Calculated properties

orthorhombic RbKPt2O4 (rubidium potassium platinum oxide) [Amm2] was studied in DFT-r2SCAN, where its T_ord (mean field) equals 104 K, its θCW equals -106 K, its total magnon bandwidth W_mag equals 32 meV and its maximum magnon velocity v_max equals 29 km s⁻¹.